## GaAl2As3 in Imm2, #44, at 6 GPa
LDA results
remark: doubtful
conduction-band effective mass: 0.30 m₀

## InSc2AlN4 in P3m1, #156
optB88-vdW results
ΔE_f: -1.4 eV per atom